DFT results

gas-phase adduct of Ru(CH2CHCH2)2 with Si2H6 preceding oxidative addition to form Ru(CH2CHCH2)2(SiH3)2, 2S+1 = 1
functional: PW6B95-D3(BJ)//ωB97X-D3(BJ)
remark: not checked against measurements
enthalpy relative to the separated reactants at 298 K: -135.5 kJ mol⁻¹

TaH4(CH3O)···AlH2(CH3O) product complex formed by gas-phase ligand exchange between TaH3(CH3O)2 and AlH3, 2S+1 = 1
functional: PBE0-D3(BJ)//ωB97X-D3(BJ)
remark: not checked against measurements
enthalpy relative to the separated reactants at 298 K: -147.6 kJ mol⁻¹

entrance-channel complex of the protolysis Ga(C2H5)3(g) + CH3C(O)OH(g) → Ga(CH3C(O)O)(C2H5)2(g) + C2H6(g), 2S+1 = 1
functional: r2SCAN-D4//ωB97X-D3(BJ)
remark: not checked against measurements
enthalpy relative to the separated reactants at 298 K: -63.0 kJ mol⁻¹

reactant complex of the gas-phase oxidative addition Rh(EtCp)(CO) + H2S → RhH(EtCp)(SH)(CO), 2S+1 = 1
functional: PW6B95-D3(BJ)//ωB97X-D3(BJ)
remark: not checked against measurements
enthalpy relative to the separated reactants at 298 K: -121.9 kJ mol⁻¹

product complex of the gas-phase protolysis Co(EtCp)2 + HI → Co(EtCp)I + EtCpH, doublet; EtCpH: 1-ethylcyclopentadiene
functional: PW6B95-D3(BJ)//ωB97X-D3(BJ)
remark: not checked against measurements
enthalpy relative to the separated reactants at 298 K: -46.3 kJ mol⁻¹

intermediate of the gas-phase abstraction MoI4 + CH3 → MoI3 + CH3I, quartet, with both the old and the new bonds, off the path
functional: ωB97M-V//ωB97X-D3(BJ)
remark: not checked against measurements
enthalpy relative to the separated reactants at 298 K: -75.3 kJ mol⁻¹

prereactive complex in the gas-phase abstraction reaction of F atoms with Al(C2H5)3 forming Al(C2H4)(C2H5)2 and HF, S = 1/2
functional: ωB97M-V//ωB97X-D3(BJ)
remark: not checked against measurements
enthalpy relative to the separated reactants at 298 K: -386.8 kJ mol⁻¹

pre-reaction complex of the gas-phase protolysis Nb(CH3)3Cl2 + N2H4 → Nb(NH2NH)(CH3)3Cl + HCl, 2S+1 = 1
functional: ωB97M-V//ωB97X-D3(BJ)
remark: not checked against measurements
enthalpy relative to the separated reactants at 298 K: -67.2 kJ mol⁻¹

MoH4Cl···SiH3Cl product complex formed by gas-phase ligand exchange between MoH3Cl2 and SiH4, S = 1/2
functional: r2SCAN-D4//ωB97X-D3(BJ)
remark: not checked against measurements
enthalpy relative to the separated reactants at 298 K: -11.6 kJ mol⁻¹

reactant complex of the gas-phase reaction Mo(MeCp)(CO)(NO) + Si(OH)(OSiH3)3 → MoH(OSi(OSiH3)3)(MeCp)(CO)(NO), singlet; second reactant: a molecular model of a lone silanol; surface modeled: silica
functional: PW6B95-D3(BJ)//ωB97X-D3(BJ)
remark: not checked against measurements
enthalpy relative to the separated reactants at 298 K: -167.9 kJ mol⁻¹

Ta(CH3)Cl4···In(CH3)2Cl product complex formed by gas-phase ligand exchange between TaCl5 and In(CH3)3, 2S+1 = 1
functional: r2SCAN-D4//ωB97X-D3(BJ)
remark: not checked against measurements
enthalpy relative to the separated reactants at 298 K: -110.3 kJ mol⁻¹

the product complex of the gas-phase ligand exchange SiH(OCH3)3 + AlH3 → SiH2(OCH3)2 + AlH2(CH3O), singlet
functional: r2SCAN-D4//ωB97X-D3(BJ)
remark: not checked against measurements
enthalpy relative to the separated reactants at 298 K: -129.4 kJ mol⁻¹

intermediate of the gas-phase oxidative addition MoHCp(CO)2 + H2 → MoH3Cp(CO)2, total spin 0, having both the existing and the new bonds
functional: PBE0-D3(BJ)//ωB97X-D3(BJ)
remark: not checked against measurements
enthalpy relative to the separated reactants at 298 K: -108.8 kJ mol⁻¹

intermediate formed when MoHCl3 undergoes gas-phase ligand exchange with AlH3 to yield MoH2Cl2 and AlH2Cl, spin triplet, original bonds retained alongside the new ones
functional: ωB97M-V//ωB97X-D3(BJ)
remark: not checked against measurements
enthalpy relative to the separated reactants at 298 K: -114.9 kJ mol⁻¹

pre-reaction complex of the gas-phase protolysis MoCl4 + H2O2 → Mo(OOH)Cl3 + HCl, on the triplet surface
functional: PBE0-D3(BJ)//ωB97X-D3(BJ)
remark: not checked against measurements
enthalpy relative to the separated reactants at 298 K: -55.8 kJ mol⁻¹

the reactant complex of the gas-phase protolysis WOF4 + (CH3)2NNH2 → WO(CH3N(CH3)NH)F3 + HF, singlet
functional: PBE0-D3(BJ)//ωB97X-D3(BJ)
remark: not checked against measurements
enthalpy relative to the separated reactants at 298 K: -100.3 kJ mol⁻¹